OFR2 predicts that P substituting for Si (site 8 of 10) in SnGeSi10 (Pmm2) (1 in 20) (remark: doubtful) has a net spin moment of the cell of 0.096 μB and a largest spin moment on one atom of 0.011 μB.

r2SCAN meta-GGA predicts that a Sr_Ba center (9-fold site) in BaSi2-type barium digermanide (1 in 16) has a substitution energy of 0.20 eV.